Simulation summary

| formula | space group | case | functional | remark | result |
|---|---|---|---|---|---|
| GaN (gallium mononitride) | - | pair made of gallium-site cadmium and gallium-site calcium, total magnetic moment 0 μB for q = 0 and 1 μB for q = -1 | DFT (r2SCAN) | the spin is unsure; may be a broken-symmetry spin state; depends on the cell's size; this method missed its lab check | transition level above valence band (0/-1) 0.15 eV; transition level below conduction band (0/-1) 2.21 eV |
| zircon-type hafnium(IV) silicate | - | pair made of a hydrogen interstitial defect and antisite silicon on the hafnium sublattice, ground-state structure at each charge state q | DFT (r2SCAN) | not checked against measurements | transition level above valence band (+1/-1) 3.09 eV; pressure coefficient of the transition level's height above the valence band (+1/-1) 45 meV/GPa; pressure coefficient of the transition level's depth below the conduction band (+1/-1) -20 meV/GPa |
| GaSb (gallium(III) antimonide) | - | antimony-site oxygen, μ_tot(q = 0) = 1 μB, μ_tot(q = -1) = 0 μB, q = -1 in a metastable atomic configuration | DFT (r2SCAN) | one charge is never the lowest (negative U); this method missed its lab check | transition level above valence band (0/-1) 0.33 eV; transition level below conduction band (0/-1) 0.09 eV |
| corundum (aluminum(III) oxide) | - | pair made of interstitial oxygen and aluminum-site germanium, ground-state structure at each charge state q | hybrid DFT (HSE06) | not checked against measurements | transition level above valence band (-1/-3) 6.06 eV; pressure coefficient of the transition level's height above the valence band (-1/-3) 45 meV/GPa; pressure coefficient of the transition level's depth below the conduction band (-1/-3) 6 meV/GPa |
| HfZrO4 | Pc | vacancy of O next to a vacancy of O, on the O site with 2 Hf + 2 Zr neighbours at a mean 2.19 Å and the O site with 2 Hf + 2 Zr neighbours at a mean 2.19 Å, net spin 0 μB at charge 0 and 1 μB at charge -1, in a metastable form at charge 0 | DD-r2SCAN | one charge is never the lowest (negative U) | transition level above valence band (0/-1) 5.33 eV; transition level below conduction band (0/-1) 1.00 eV |
| rutile TiO2 | P42/mnm | Tc on Ti's site, net spin 2 μB at charge -1 and 3 μB at charge -2 | hybrid DFT (HSE06) | depends on the cell's size | transition level above valence band (-1/-2) 3.06 eV; transition level below conduction band (-1/-2) 0.36 eV |
| hexagonal lanthanum sesquioxide | P3̄m1, no. 164 | lanthanum-site vanadium, total magnetic moment 1 μB for q = +3 and 0 μB for q = +2 | DFT (r2SCAN) | one charge would lose its carrier to a band; the host itself traps this carrier about as well; this method missed its lab check | transition level above valence band (+3/+2) -0.16 eV; transition level below conduction band (+3/+2) 4.38 eV |
| Ge (germanium) | - | substitutional palladium atom, total magnetic moment 1 μB for q = +1 and 0 μB for q = 0 | DFT (r2SCAN) | the spin is unsure; one charge would lose its carrier to a band; this method missed its lab check | transition level above valence band (+1/0) -0.02 eV; transition level below conduction band (+1/0) 0.46 eV |